crystal & method & remark & result \\
\hline
orthorhombic CaSO$_4$(100)/tetragonal NbO$_2$(100) & r²SCAN+rVV10 & - & work of separation 0.459 J/m²; shortest distance across 2.33 Å; interface dipole 0.121 eV \\
MAX-phase Zr$_2$InN(0001)/TiSi$_2$(001) [Cmcm] & r²SCAN+rVV10 & - & work of separation 4.12 J/m²; shortest distance across 2.65 Å; contact potential 0.00201 eV \\
tetragonal AgYTe$_2$(001)/cubic Ho$_2$O$_3$(100) & r²SCAN+rVV10 & - & work of separation 1.63 J/m²; shortest distance across 2.02 Å; interface dipole 3.36 eV \\
I4/mcm Hf2Ge(101) on P6/mmm YCu5(10-10) & r²SCAN+rVV10 & - & work of separation 3.09 J/m²; shortest distance across 2.28 Å; contact potential -0.865 eV \\
C2/c Y2MoO6(100) on P21/m ZrSe3(001) & r²SCAN+rVV10 & - & work of separation 0.359 J/m²; shortest distance across 2.89 Å; interface dipole 0.280 eV \\
orthorhombic CaTiO$_3$(100)/tetragonal MgF$_2$(100), lattice match 2 & r²SCAN+rVV10 & - & work of separation 1.51 J/m²; shortest distance across 1.99 Å; interface dipole -1.78 eV \\
rhombohedral LaCuO$_2$(01$\bar{1}$2)/cubic GaAs(100) & r²SCAN+rVV10 & - & work of separation 0.725 J/m²; shortest distance across 1.89 Å; interface dipole -1.27 eV \\
anti-Ruddlesden-Popper Ca$_4$P$_2$O(110)/cubic BaSnO$_3$(110), lattice match 2 & r²SCAN+rVV10 & - & work of separation 1.10 J/m²; shortest distance across 2.27 Å; interface dipole -1.83 eV \\
tetragonal AlInP$_2$(100) [zincblende (110)]/monoclinic V$_2$Se$_9$(110) & r²SCAN+rVV10 & - & work of separation 0.626 J/m²; shortest distance across 2.26 Å; interface dipole 0.358 eV \\
orthorhombic BaBr$_2$(100)/cubic InP(110) & r²SCAN+rVV10 & - & work of separation 0.393 J/m²; shortest distance across 2.73 Å; interface dipole -0.110 eV \\
tetragonal GeO$_2$(110)/tetragonal InGaAs$_2$(100) [zincblende (110)], lattice match 2 & r²SCAN+rVV10 & - & work of separation 0.677 J/m²; shortest distance across 2.20 Å; interface dipole 1.43 eV \\
TcTe$_2$ homobilayer & r²SCAN+rVV10 & this method failed a lab check: work of separation & work of separation 0.325 J/m² \\